At the transition-state theory on RPBE with r2SCAN+rVV10's prefactor level, a single Zr adatom at a close-packed step of Pt(100) (remark: the same calculation in r2SCAN+rVV10 missed its lab check on barriers; the adatom is metastable, as it's lower once it enters or rearranges the surface; the prefactor is assumed, and may be tenfold off) shows a rate per path of descending the step by exchange (25 °C) of 2.2e+06 s⁻¹, a rate per path of descending the step by exchange (100 °C) of 3.8e+07 s⁻¹, a rate per path of descending the step by exchange (250 °C) of 9.6e+08 s⁻¹ and a rate per path of descending the step by exchange (400 °C) of 5.8e+09 s⁻¹.